Computed values

HSE06 on r2SCAN geometries run on InGaZnO4 (amorphous, low density, 5.53 g/cm³), O atom (bonded to 3 In; 3.72 Å from the defect) at interstitial H (charge -1; as a hydroxyl; nearest metals Zn at 2.4 Å, Zn at 2.4 Å, Ga at 2.5 Å, In at 2.9 Å and Ga at 2.9 Å) (remark: such values missed their lab check; a learned potential made the glass; metals trap two of the electrons, and in HSE06 such forms are almost never as stable as charge +1; includes a lasting rearrangement of the glass) finished: ¹⁷O quadrupolar coupling constant C_Q = 3.31 MHz